DFT results

ordered Zr0.5Ti0.5Se2, 2D sheet, in-plane strain εxx = εyy = +0.5%; PBEsol; work function Φ: 5.37 eV
cubic ordered Al0.75In0.25N [No. 215]; PBE; lattice constant a: 4.558 Å
rock-salt CaO, (001) surface plane, 14.5 Å thin film; HSE06@PBE; ionization potential (IP): 5.34 eV
K4Ta3NbS12 [R3m]; MS2 (remark: doubtful: the cell and its end members may not have kept one structure); energy of mixing ΔE_mix (reference states: KNbS3 and KTaS3, both in space group R3m): -0.208 meV/atom
Ca3Ag3As2P [P-62m]; PET-MAD-S 1.6 (machine-learned potential); E_form: -0.89 eV/atom
Mo [Im-3m], (110) surface, 13.4 Å film; PBE; DOS within ~0.2 eV of EF: 0.835 states/eV per atom
trigonal CaZrO3 [No. 156], (0001) biaxial strain ε∥ = +2%, ordered-cell indexing; PBE; calculated largest eigenvalue gap in the neighborhood of the Fermi level: 3.629 eV; calculated HOMO-LUMO energy gap ΔEHL: 3.629 eV
Ag4BrCl3 [Pm-3m]; LDA; mean atomic volume: 20.3 A^3/atom
HfZrSnGeO8 [Pm]; mBJ; average electron effective mass: 0.50 m0
orthorhombic MoReS2Te2 [No. 44], (110) surface plane, 15.3 Å thin film; PBE; average distance from each atom to its closest neighbor: 2.486 Å; vertical distance between the film's topmost and bottommost nuclei: 14.56 Å; minimum nearest-neighbour distance: 2.293 Å
orthorhombic TiNbSi4 [No. 22], (110) surface plane, 8.3 Å thin film; PBE (remark: doubtful: it includes the strain energy of another functional's geometry); surface energy σ: 2.37 J/m2
monoclinic InGaAlAs3 [No. 8]; PBE (remark: without LO-TO splitting); maximum zone-center phonon frequency (no LO-TO splitting): 337 cm⁻¹
CuPt-ordered GaAs0.5Sb0.5, (11-20) surface plane, 4.2 Å thin film; PBE; ionization potential (IP): 5.04 eV
trigonal CdHgZnSe3 [No. 156], (11-20) surface plane, 4.2 Å thin film; HSE06; E_vac − E_CBM: 3.57 eV
trigonal ordered W0.25Mo0.75Se0.25Te1.75 [No. 156]; PBEsol (remark: doubtful: it includes the strain energy of another functional's geometry); E_form: -0.22 eV/atom
monoclinic GeSiN2O [No. 9]; SevenNet-0 (machine-learned potential); mean atomic volume: 13.2 A^3/atom